Relaxed structures from a DFT study of Mn on Ir's site at the 1/2⟨110⟩ 60° dislocation in Ir (Fm-3m)

They can include metastable forms and reference structures, such as a clean host or a free molecule. Learned potentials proposed many of the starting structures, and made any amorphous part.

The defect in the dipole's cell (Ir629Mn, net moment 1.8 μB), relaxed in PBEsol with the first 420 atoms held:
630
Lattice="41.2196 0 -0.6772 1.2199 26.5685 0.7014 0 0 8.1259" pbc="T T T"
Ir 24.336 1.26 -0.314
Ir 35.643 3.057 -0.193
Ir 30.854 3.17 -0.224
Ir 26.027 3.374 -0.24
Ir 32.51 5.323 -0.163
Ir 27.737 5.492 -0.171
Ir 22.82 5.698 -0.175
Ir 40.429 3.069 -0.131
Ir 37.247 5.254 -0.142
Ir 34.148 7.5 -0.118
Ir 38.822 7.468 -0.115
Ir 29.502 7.641 -0.119
Ir 24.94 7.872 -0.109
Ir 20.484 8.04 -0.073
Ir 26.536 10.019 -0.053
Ir 16.011 7.983 0.024
Ir 21.998 10.23 -0.01
Ir 23.564 12.403 0.025
Ir 17.475 10.246 0.074
Ir 19.005 12.484 0.07
Ir 15.953 14.682 0.139
Ir 20.551 14.695 0.09
Ir 22.118 16.889 0.12
Ir 12.946 10.178 0.213
Ir 14.444 12.432 0.158
Ir 11.351 14.57 0.23
Ir 23.715 19.074 0.159
Ir 11.497 7.925 0.259
Ir 9.859 12.287 0.304
Ir 23.893 25.694 0.313
Ir 8.376 9.992 0.387
Ir 5.27 12.09 0.448
Ir 6.76 14.384 0.36
Ir 2.274 7.549 0.544
Ir 6.922 7.704 0.468
Ir 3.773 9.811 0.503
Ir 2.463 0.949 0.604
Ir 3.997 3.19 0.607
Ir 0.762 5.301 0.563
Ir 5.506 5.436 0.586
Ir 7.292 1.122 0.678
Ir 8.803 3.365 0.669
Ir 10.305 5.602 0.677
Ir 12.145 1.304 0.775
Ir 17.028 1.386 0.948
Ir 13.699 3.519 0.879
Ir 21.9 1.357 1.022
Ir 18.641 3.585 1.041
Ir 26.766 1.15 1.052
Ir 33.252 3.097 1.143
Ir 28.447 3.265 1.122
Ir 23.597 3.489 1.104
Ir 15.245 5.711 1.092
Ir 38.034 3.048 1.187
Ir 34.88 5.274 1.2
Ir 39.614 5.263 1.228
Ir 30.131 5.398 1.186
Ir 25.317 5.599 1.183
Ir 20.22 5.746 1.175
Ir 36.484 7.469 1.239
Ir 41.159 7.496 1.235
Ir 31.819 7.558 1.235
Ir 27.206 7.746 1.238
Ir 18.258 8.008 1.315
Ir 22.705 7.995 1.259
Ir 24.265 10.141 1.319
Ir 19.733 10.259 1.379
Ir 25.842 12.299 1.363
Ir 21.284 12.469 1.398
Ir 22.851 14.649 1.43
Ir 5.482 23.209 1.39
Ir 6.988 25.452 1.382
Ir 13.752 7.978 1.495
Ir 15.216 10.219 1.49
Ir 16.726 12.467 1.462
Ir 13.652 14.636 1.533
Ir 18.251 14.704 1.465
Ir 15.171 16.891 1.512
Ir 19.802 16.921 1.481
Ir 12.038 19.034 1.535
Ir 16.707 19.131 1.51
Ir 21.382 19.122 1.511
Ir 8.789 21.141 1.481
Ir 13.537 21.285 1.504
Ir 18.272 21.353 1.531
Ir 10.291 23.387 1.456
Ir 15.081 23.522 1.514
Ir 11.82 25.629 1.454
Ir 12.154 12.372 1.579
Ir 9.054 14.484 1.645
Ir 10.546 16.768 1.584
Ir 7.398 18.868 1.626
Ir 23.007 21.306 1.554
Ir 24.653 23.467 1.613
Ir 19.867 23.557 1.579
Ir 16.652 25.742 1.564
Ir 21.483 25.749 1.647
Ir 9.222 7.81 1.74
Ir 10.664 10.097 1.656
Ir 7.565 12.187 1.735
Ir 5.95 16.577 1.71
Ir 26.309 25.604 1.682
Ir 6.079 9.893 1.807
Ir 4.466 14.286 1.794
Ir 0.049 0.886 1.904
Ir 1.602 3.119 1.934
Ir 3.131 5.362 1.928
Ir 4.603 7.618 1.871
Ir 1.461 9.747 1.895
Ir 2.972 12.011 1.86
Ir 4.875 1.031 1.997
Ir 6.399 3.274 1.99
Ir 7.892 5.521 1.958
Ir 9.719 1.218 2.072
Ir 11.224 3.461 2.081
Ir 14.583 1.353 2.225
Ir 19.468 1.397 2.347
Ir 16.165 3.555 2.34
Ir 12.782 5.647 2.277
Ir 24.336 1.26 2.395
Ir 21.138 3.581 2.435
Ir 35.643 3.057 2.515
Ir 30.854 3.17 2.485
Ir 26.027 3.374 2.469
Ir 32.51 5.323 2.546
Ir 27.737 5.492 2.538
Ir 17.706 5.741 2.507
Ir 22.82 5.698 2.534
Ir 40.429 3.069 2.577
Ir 37.247 5.254 2.567
Ir 34.148 7.5 2.59
Ir 38.822 7.468 2.594
Ir 29.502 7.641 2.589
Ir 24.94 7.872 2.6
Ir 20.484 8.04 2.636
Ir 16.011 7.983 2.732
Ir 26.536 10.019 2.656
Ir 21.998 10.23 2.698
Ir 23.564 12.403 2.733
Ir 4.559 25.355 2.693
Ir 17.475 10.246 2.783
Ir 19.005 12.484 2.778
Ir 15.953 14.682 2.848
Ir 20.551 14.695 2.799
Ir 17.486 16.921 2.847
Ir 22.118 16.889 2.828
Ir 6.395 21.055 2.807
Ir 11.166 21.22 2.848
Ir 7.888 23.301 2.78
Ir 12.688 23.464 2.837
Ir 9.407 25.544 2.772
Ir 12.946 10.178 2.922
Ir 14.444 12.432 2.867
Ir 11.351 14.57 2.938
Ir 12.857 16.839 2.896
Ir 9.711 18.96 2.923
Ir 14.371 19.093 2.871
Ir 19.045 19.142 2.863
Ir 23.715 19.074 2.867
Ir 15.905 21.333 2.87
Ir 20.639 21.343 2.898
Ir 17.475 23.554 2.904
Ir 14.233 25.7 2.857
Ir 11.497 7.925 2.968
Ir 9.859 12.287 3.013
Ir 8.244 16.68 2.993
Ir 22.258 23.529 2.953
Ir 23.893 25.694 3.022
Ir 19.07 25.762 2.969
Ir 8.376 9.992 3.096
Ir 6.76 14.384 3.069
Ir 5.106 18.754 3.079
Ir 6.922 7.704 3.177
Ir 3.773 9.811 3.212
Ir 5.27 12.09 3.156
Ir 2.463 0.949 3.312
Ir 3.997 3.19 3.316
Ir 0.762 5.301 3.272
Ir 5.506 5.436 3.295
Ir 2.274 7.549 3.253
Ir 7.292 1.122 3.386
Ir 8.803 3.365 3.377
Ir 10.305 5.602 3.386
Ir 12.145 1.304 3.484
Ir 13.699 3.519 3.587
Ir 17.028 1.386 3.657
Ir 21.9 1.357 3.731
Ir 18.641 3.585 3.749
Ir 26.766 1.15 3.761
Ir 28.447 3.265 3.831
Ir 23.597 3.489 3.813
Ir 15.245 5.711 3.801
Ir 38.034 3.048 3.895
Ir 33.252 3.097 3.852
Ir 34.88 5.274 3.908
Ir 39.614 5.263 3.937
Ir 30.131 5.398 3.894
Ir 25.317 5.599 3.892
Ir 20.22 5.746 3.883
Ir 36.484 7.469 3.947
Ir 41.159 7.496 3.944
Ir 31.819 7.558 3.943
Ir 27.206 7.746 3.947
Ir 18.258 8.008 4.023
Ir 22.705 7.995 3.968
Ir 24.265 10.141 4.028
Ir 19.733 10.259 4.088
Ir 25.842 12.299 4.071
Ir 21.284 12.469 4.106
Ir 22.851 14.649 4.139
Ir 5.482 23.209 4.098
Ir 6.988 25.452 4.091
Ir 13.752 7.978 4.203
Ir 15.216 10.219 4.199
Ir 16.726 12.467 4.17
Ir 13.652 14.636 4.241
Ir 18.251 14.704 4.174
Ir 15.171 16.891 4.221
Ir 19.802 16.921 4.19
Ir 12.038 19.034 4.244
Ir 16.707 19.132 4.218
Ir 21.382 19.122 4.219
Ir 8.789 21.141 4.19
Ir 13.537 21.285 4.213
Ir 18.272 21.353 4.239
Ir 10.291 23.387 4.164
Ir 15.081 23.522 4.222
Ir 11.82 25.629 4.163
Ir 12.154 12.372 4.288
Ir 10.546 16.768 4.292
Ir 7.398 18.868 4.335
Ir 23.007 21.306 4.263
Ir 24.653 23.467 4.322
Ir 19.867 23.557 4.287
Ir 16.652 25.742 4.273
Ir 9.222 7.81 4.449
Ir 10.664 10.097 4.365
Ir 7.565 12.187 4.444
Ir 9.054 14.484 4.353
Ir 5.95 16.577 4.419
Ir 26.309 25.604 4.39
Ir 21.483 25.749 4.355
Ir 6.079 9.893 4.516
Ir 4.466 14.286 4.503
Ir 0.049 0.886 4.613
Ir 1.602 3.119 4.642
Ir 3.131 5.362 4.637
Ir 4.603 7.618 4.579
Ir 1.461 9.747 4.604
Ir 2.972 12.011 4.569
Ir 4.875 1.031 4.705
Ir 6.399 3.274 4.699
Ir 7.892 5.521 4.667
Ir 9.719 1.218 4.78
Ir 11.224 3.461 4.79
Ir 14.583 1.353 4.933
Ir 16.165 3.555 5.048
Ir 12.782 5.647 4.985
Ir 24.336 1.26 5.103
Ir 19.468 1.397 5.056
Ir 21.138 3.581 5.144
Ir 35.643 3.057 5.224
Ir 30.854 3.17 5.194
Ir 26.027 3.374 5.178
Ir 27.737 5.492 5.246
Ir 17.706 5.741 5.216
Ir 22.82 5.698 5.243
Ir 40.429 3.069 5.286
Ir 32.51 5.323 5.254
Ir 37.247 5.254 5.275
Ir 34.148 7.5 5.299
Ir 38.822 7.468 5.302
Ir 29.502 7.641 5.298
Ir 24.94 7.872 5.308
Ir 20.484 8.04 5.344
Ir 16.011 7.983 5.441
Ir 26.536 10.019 5.365
Ir 21.998 10.23 5.407
Ir 23.564 12.403 5.442
Ir 4.559 25.355 5.402
Ir 17.475 10.246 5.492
Ir 19.005 12.484 5.487
Ir 20.551 14.695 5.508
Ir 22.118 16.889 5.537
Ir 6.395 21.055 5.516
Ir 7.888 23.301 5.489
Ir 12.688 23.464 5.546
Ir 9.407 25.544 5.481
Ir 12.946 10.178 5.63
Ir 14.444 12.432 5.576
Ir 11.351 14.57 5.647
Ir 15.953 14.682 5.556
Ir 12.857 16.839 5.605
Ir 17.486 16.921 5.556
Ir 9.711 18.96 5.631
Ir 14.371 19.093 5.58
Ir 19.045 19.142 5.572
Ir 23.715 19.074 5.576
Ir 11.166 21.22 5.557
Ir 15.905 21.333 5.579
Ir 20.639 21.343 5.607
Ir 17.475 23.554 5.613
Ir 14.233 25.7 5.565
Ir 11.497 7.925 5.676
Ir 9.859 12.287 5.722
Ir 8.244 16.68 5.702
Ir 22.258 23.529 5.662
Ir 23.893 25.694 5.73
Ir 19.07 25.762 5.678
Ir 8.376 9.992 5.804
Ir 6.76 14.384 5.778
Ir 5.106 18.754 5.788
Ir 6.922 7.704 5.885
Ir 3.773 9.811 5.921
Ir 5.27 12.09 5.865
Ir 2.463 0.949 6.021
Ir 3.997 3.19 6.024
Ir 0.762 5.301 5.981
Ir 5.506 5.436 6.003
Ir 2.274 7.549 5.961
Ir 7.292 1.122 6.095
Ir 8.803 3.365 6.086
Ir 10.305 5.602 6.094
Ir 12.145 1.304 6.192
Ir 13.699 3.519 6.296
Ir 17.028 1.386 6.366
Ir 21.9 1.357 6.439
Ir 26.766 1.15 6.47
Ir 28.447 3.265 6.539
Ir 23.597 3.489 6.521
Ir 18.641 3.585 6.458
Ir 15.245 5.711 6.509
Ir 38.034 3.048 6.604
Ir 33.252 3.097 6.561
Ir 34.88 5.274 6.617
Ir 39.614 5.263 6.645
Ir 30.131 5.398 6.603
Ir 25.317 5.599 6.6
Ir 20.22 5.746 6.592
Ir 36.484 7.469 6.656
Ir 41.159 7.496 6.652
Ir 31.819 7.558 6.652
Ir 27.206 7.746 6.655
Ir 18.258 8.008 6.732
Ir 22.705 7.995 6.677
Ir 24.265 10.141 6.737
Ir 19.733 10.259 6.796
Ir 25.842 12.299 6.78
Ir 21.284 12.469 6.815
Ir 22.851 14.649 6.848
Ir 5.482 23.209 6.807
Ir 6.988 25.452 6.799
Ir 13.752 7.978 6.912
Ir 15.216 10.219 6.908
Ir 16.726 12.467 6.879
Ir 18.251 14.704 6.882
Ir 15.171 16.891 6.929
Ir 19.802 16.921 6.899
Ir 16.707 19.132 6.927
Ir 21.382 19.122 6.928
Ir 8.789 21.141 6.899
Ir 13.537 21.285 6.922
Ir 18.272 21.353 6.948
Ir 10.291 23.387 6.873
Ir 15.081 23.522 6.931
Ir 11.82 25.629 6.871
Ir 12.154 12.372 6.997
Ir 13.652 14.636 6.95
Ir 10.546 16.768 7.001
Ir 7.398 18.868 7.043
Ir 12.038 19.034 6.952
Ir 23.007 21.306 6.971
Ir 24.653 23.467 7.03
Ir 19.867 23.557 6.996
Ir 16.652 25.742 6.982
Ir 10.664 10.097 7.074
Ir 9.054 14.484 7.062
Ir 5.95 16.577 7.128
Ir 26.309 25.604 7.099
Ir 21.483 25.749 7.064
Ir 9.222 7.81 7.158
Ir 6.079 9.893 7.224
Ir 7.565 12.187 7.153
Ir 4.466 14.286 7.211
Ir 0.049 0.886 7.322
Ir 3.131 5.362 7.346
Ir 4.603 7.618 7.288
Ir 1.461 9.747 7.313
Ir 2.972 12.011 7.277
Ir 4.875 1.031 7.414
Ir 1.602 3.119 7.351
Ir 6.399 3.274 7.407
Ir 7.892 5.521 7.376
Ir 9.719 1.218 7.489
Ir 11.224 3.461 7.498
Ir 14.583 1.353 7.642
Ir 12.782 5.647 7.694
Ir 19.468 1.397 7.765
Ir 16.165 3.555 7.757
Ir 21.138 3.581 7.852
Ir 17.706 5.741 7.925
Ir 4.559 25.355 8.11
Ir 6.395 21.055 8.225
Ir 7.888 23.301 8.198
Ir 9.407 25.544 8.19
Ir 12.857 16.839 8.313
Ir 17.486 16.921 8.265
Ir 9.711 18.96 8.34
Ir 14.371 19.093 8.289
Ir 19.045 19.142 8.28
Ir 11.166 21.22 8.266
Ir 15.905 21.333 8.287
Ir 20.639 21.343 8.316
Ir 12.688 23.464 8.254
Ir 17.475 23.554 8.321
Ir 14.233 25.7 8.274
Ir 8.244 16.68 8.411
Ir 22.258 23.529 8.371
Ir 19.07 25.762 8.387
Ir 5.106 18.754 8.497
Ir 34.02 0.871 -0.261
Ir 29.192 1.039 -0.292
Ir 38.846 0.853 -0.191
Ir 35.734 9.694 -0.085
Ir 40.365 9.704 -0.111
Ir 31.113 9.81 -0.073
Ir 37.292 11.903 -0.063
Ir 38.819 14.14 -0.053
Ir 40.332 16.384 -0.074
Ir 41.797 18.63 -0.051
Ir 32.693 11.982 -0.034
Ir 28.119 12.184 -0.007
Ir 34.266 14.158 0.004
Ir 29.71 14.354 0.036
Ir 35.812 16.369 0.04
Ir 25.146 14.571 0.064
Ir 31.295 16.517 0.084
Ir 26.73 16.741 0.108
Ir 37.252 18.611 0.134
Ir 32.913 18.648 0.164
Ir 28.347 18.902 0.159
Ir 35.221 20.813 0.233
Ir 30.181 21.047 0.212
Ir 25.384 21.24 0.206
Ir 40.237 20.882 0.267
Ir 36.82 23.009 0.338
Ir 31.905 23.152 0.287
Ir 27.057 23.379 0.269
Ir 28.734 25.496 0.338
Ir 3.661 16.478 0.445
Ir 38.461 25.211 0.426
Ir 33.6 25.272 0.368
Ir 2.17 14.213 0.516
Ir 41.779 23.073 0.463
Ir 0.67 11.954 0.553
Ir 36.431 0.846 1.119
Ir 31.611 0.939 1.075
Ir 33.42 9.737 1.276
Ir 38.051 9.682 1.259
Ir 28.819 9.907 1.289
Ir 34.991 11.928 1.309
Ir 39.589 11.917 1.265
Ir 30.402 12.077 1.334
Ir 36.543 14.128 1.334
Ir 41.101 14.164 1.254
Ir 38.069 16.367 1.335
Ir 3.973 20.984 1.346
Ir 2.132 25.277 1.272
Ir 31.984 14.232 1.375
Ir 27.432 14.468 1.406
Ir 33.565 16.405 1.413
Ir 39.53 18.626 1.399
Ir 29.02 16.634 1.451
Ir 24.428 16.828 1.468
Mn 35.078 18.568 1.482
Ir 30.636 18.788 1.506
Ir 26.039 19.001 1.513
Ir 32.656 20.929 1.568
Ir 37.774 20.866 1.587
Ir 27.773 21.152 1.564
Ir 29.474 23.272 1.631
Ir 34.355 23.032 1.663
Ir 39.322 23.042 1.739
Ir 36.028 25.215 1.745
Ir 31.163 25.383 1.704
Ir 40.91 25.242 1.845
Ir 1.381 16.412 1.886
Ir 2.835 18.654 1.853
Ir 34.02 0.872 2.447
Ir 29.192 1.039 2.416
Ir 1.478 20.936 2.42
Ir 38.848 0.854 2.517
Ir 35.734 9.694 2.623
Ir 40.366 9.704 2.598
Ir 31.114 9.81 2.636
Ir 37.292 11.902 2.643
Ir 40.331 16.385 2.634
Ir 32.692 11.981 2.677
Ir 28.119 12.183 2.702
Ir 38.819 14.141 2.654
Ir 34.266 14.161 2.71
Ir 29.71 14.354 2.745
Ir 35.807 16.381 2.723
Ir 41.797 18.629 2.652
Ir 3.047 23.114 2.667
Ir 25.146 14.571 2.773
Ir 31.294 16.513 2.789
Ir 26.73 16.741 2.816
Ir 32.905 18.638 2.823
Ir 37.258 18.599 2.778
Ir 28.347 18.902 2.863
Ir 35.255 20.838 2.919
Ir 30.182 21.046 2.918
Ir 25.383 21.24 2.915
Ir 40.24 20.883 2.978
Ir 36.835 23.016 3.046
Ir 31.905 23.152 2.993
Ir 27.057 23.379 2.978
Ir 28.734 25.497 3.047
Ir 38.465 25.214 3.134
Ir 33.599 25.273 3.074
Ir 2.17 14.213 3.225
Ir 3.662 16.478 3.154
Ir 41.78 23.074 3.173
Ir 0.67 11.954 3.262
Ir 36.431 0.846 3.828
Ir 31.612 0.937 3.785
Ir 33.42 9.737 3.984
Ir 38.05 9.685 3.969
Ir 28.818 9.905 3.998
Ir 34.991 11.923 4.016
Ir 39.589 11.918 3.974
Ir 30.4 12.072 4.043
Ir 36.544 14.125 4.041
Ir 41.101 14.164 3.962
Ir 38.07 16.369 4.044
Ir 2.132 25.278 3.981
Ir 31.986 14.239 4.082
Ir 27.432 14.467 4.114
Ir 33.557 16.402 4.122
Ir 39.534 18.623 4.102
Ir 3.972 20.984 4.055
Ir 29.017 16.633 4.159
Ir 24.429 16.828 4.177
Ir 35.079 18.557 4.188
Ir 30.63 18.786 4.211
Ir 26.043 19.001 4.223
Ir 32.639 20.93 4.275
Ir 37.772 20.859 4.294
Ir 27.773 21.151 4.273
Ir 29.473 23.272 4.339
Ir 34.347 23.039 4.371
Ir 39.315 23.043 4.447
Ir 31.163 25.382 4.412
Ir 36.029 25.216 4.453
Ir 1.38 16.413 4.595
Ir 2.832 18.654 4.564
Ir 40.908 25.241 4.554
Ir 29.192 1.038 5.125
Ir 1.473 20.935 5.128
Ir 34.02 0.872 5.156
Ir 38.848 0.855 5.226
Ir 35.734 9.693 5.332
Ir 40.366 9.704 5.307
Ir 31.114 9.809 5.345
Ir 40.332 16.383 5.341
Ir 37.29 11.91 5.352
Ir 32.692 11.982 5.385
Ir 28.118 12.183 5.411
Ir 38.821 14.141 5.363
Ir 34.265 14.156 5.42
Ir 35.822 16.348 5.447
Ir 41.788 18.631 5.366
Ir 3.045 23.113 5.375
Ir 29.71 14.352 5.454
Ir 25.146 14.571 5.481
Ir 31.29 16.512 5.5
Ir 26.73 16.742 5.525
Ir 37.297 18.586 5.511
Ir 32.865 18.646 5.557
Ir 28.356 18.903 5.574
Ir 35.232 20.859 5.639
Ir 30.185 21.048 5.628
Ir 25.384 21.24 5.624
Ir 40.233 20.884 5.687
Ir 31.903 23.153 5.703
Ir 27.058 23.379 5.686
Ir 36.833 23.014 5.757
Ir 38.464 25.214 5.844
Ir 33.6 25.269 5.784
Ir 28.733 25.497 5.756
Ir 2.17 14.213 5.933
Ir 3.661 16.477 5.862
Ir 41.78 23.072 5.882
Ir 0.669 11.955 5.97
Ir 36.431 0.845 6.537
Ir 31.611 0.938 6.493
Ir 33.42 9.737 6.693
Ir 38.05 9.686 6.676
Ir 28.818 9.905 6.706
Ir 34.991 11.922 6.726
Ir 39.589 11.918 6.682
Ir 36.545 14.121 6.749
Ir 41.1 14.164 6.672
Ir 2.131 25.277 6.69
Ir 30.4 12.072 6.751
Ir 31.985 14.239 6.794
Ir 27.432 14.467 6.823
Ir 33.557 16.401 6.833
Ir 38.074 16.364 6.757
Ir 39.535 18.625 6.821
Ir 3.974 20.984 6.764
Ir 29.017 16.634 6.87
Ir 24.429 16.828 6.886
Ir 35.082 18.55 6.884
Ir 30.632 18.788 6.929
Ir 26.043 19 6.929
Ir 32.634 20.929 6.981
Ir 37.771 20.855 7.002
Ir 27.775 21.151 6.981
Ir 29.474 23.273 7.049
Ir 34.349 23.036 7.081
Ir 31.164 25.382 7.121
Ir 39.313 23.041 7.155
Ir 36.028 25.215 7.162
Ir 1.38 16.413 7.303
Ir 2.833 18.654 7.269
Ir 40.907 25.24 7.262
Ir 1.479 20.936 7.838
Ir 3.047 23.114 8.084
